Simulation summary

borosilicate glass (Si30B8O72 model, Si:B = 15:4), one HF molecule, at one cell's bottleneck, in a ring of 8 Si, 2 B and 10 O atoms, centred 2.1 Å from the nearest atom of the undisturbed glass, closest contact H to O 1.46 Å, at the transition state; r2SCAN+rVV10 (remark: the glass is a bond-switching model); net molecular charge (Bader) -0.05 e; molecular bond length d 0.957 angstrom; maximum displacement d_max of any glass atom 0.32 angstrom; strain energy E_strain of the host glass 0.32 eV
glassy TiSi2O6, one CO2 molecule, at one cell's bottleneck, in a ring of 2 Ti, 4 Si and 6 O atoms, centred 2.3 Å from the nearest atom of the undisturbed glass, closest contact C to O 2.51 Å, at the transition state; r2SCAN+rVV10 (remark: a learned potential made the glass; bonds of the glass change; for the intact gas, which may also react with the glass); net molecular charge (Bader) -0.05 e; maximum bond length in the molecule 1.173 angstrom; maximum displacement d_max of any glass atom 0.84 angstrom; strain energy E_strain of the host glass 0.46 eV
amorphous SiO2 of ordinary density, built by bond switching, one Cl2 molecule, at one cell's bottleneck, in a ring of 7 Si and 7 O atoms, centred 2.54 Å from the nearest atom of the undisturbed glass, closest contact Cl to O 2.61 Å, at the transition state; r2SCAN+rVV10 (remark: the glass is a bond-switching model); net molecular charge (Bader) 0.01 e; molecular bond length d 1.970 angstrom; maximum displacement d_max of any glass atom 0.43 angstrom; strain energy E_strain of the host glass 0.57 eV